According to r2SCAN on HSE06 geometries, an Y–Zr defect pair (Y_Al–Zr_Al) in aluminum nitride (charge -1, spin 1, about Cs symmetry, nucleus: N with 2 Al at 1.80 Å, 1 Zr at 2.10 Å and 1 Y at 2.25 Å, 2.1 Å from the atom with the most spin) (remark: sensitive to the k-mesh) has a quadrupolar coupling constant CQ for nitrogen-14 of 0.70 MHz and a Voronoi spin population of the atom of 0.097 electrons.